First-principles data

Formula  Case  Method  Adsorbate-induced vacuum level shift relative to the adsorbate-free surface [eV]
bare GaAs (110) substrate  intact adsorbed Si(OEt)4, surface concentration Γ = 0.74 nm⁻²  r2SCAN on r2SCAN+rVV10 geometries  -1.35